{"formula": "bare TiN(100)", "case": "reaction MoO2(acac)2 → C10H13MoO6* + H* (by C-H scission, on the surface's metal atoms; MoO2(acac)2 = bis(acetylacetonato)dioxomolybdenum) at a full inhibitor layer of aniline (bound by aniline → C6H6N* + ½ H2; 4.5 per nm²), less one molecule per cell,, 1.78 nm² cell, gas at 10 Pa", "xc": "transition-state theory on rev-vdW-DF2//r²SCAN+rVV10", "remark": "not checked against measurements; from a constrained structure, not a true saddle; its electronic state is in doubt; other bonds change too; with estimated vibrations", "log k (base 10, k in s⁻¹) for the surface reaction from the adsorbed state at 250 °C": 0.0}
{"formula": "bare W(110)", "case": "reaction [C2H5S]* + Hf(NMe2)4 → NMe2* + [C2H5S]Hf(NMe2)3 (Hf(NMe2)4 = tetrakis(dimethylamido)hafnium) at a full inhibitor layer of diethyl disulfide (bound by Et2S2 → 2 C2H5S*; 2.7 per nm²), less one molecule per cell,, 1.48 nm² cell, gas at 10 Pa", "xc": "transition-state theory on optB88-vdW//r²SCAN+rVV10", "remark": "not checked against measurements; an unconfirmed saddle; with estimated vibrations", "log10 of the net turnover frequency in s⁻¹ at 150 °C, neglecting competing reactions": -7.8, "log10 of the net turnover frequency in s⁻¹ at 250 °C, neglecting competing reactions": -5.8, "log10 of the net turnover frequency in s⁻¹ at 350 °C, neglecting competing reactions": -5.0}
{"formula": "clean (111) surface of copper", "case": "reaction Ru(acac)3 → Ru(acac)2* + acac* (Ru(acac)3 = tris(acetylacetonato)ruthenium), 1.48 nm² cell", "xc": "optB88-vdW//r²SCAN+rVV10", "remark": "r2SCAN+rVV10 missed its lab check on barriers; a lower, reacted state exists; the saddle may be that of another motion", "activation energy from the adsorbed state [eV]": 0.40}
{"formula": "OH-terminated amorphous HfO2 (6.7 groups/nm²) bearing O-Ru(PhEt)(Et-chd·H)* formed from Ru(PhEt)(Et-chd) and O-H*", "case": "reaction Ru(PhEt)(Et-chd·H)* + H2 → RuH(PhEt)* + Et-chd·H2, 1.19 nm² cell, gas at 10 Pa", "xc": "transition-state theory on rev-vdW-DF2//r²SCAN+rVV10", "remark": "not checked against measurements; a lower path may exist; one patch of a glass that a learned potential made; the precursor's own reaction is doubtful; the saddle may be that of another motion", "log10 of the net turnover frequency in s⁻¹ at 150 °C, neglecting competing reactions": -9.3, "log10 of the net turnover frequency in s⁻¹ at 250 °C, neglecting competing reactions": -6.9, "log10 of the net turnover frequency in s⁻¹ at 350 °C, neglecting competing reactions": -5.3, "log10 of the net turnover frequency in s⁻¹ at 450 °C, neglecting competing reactions": -4.2}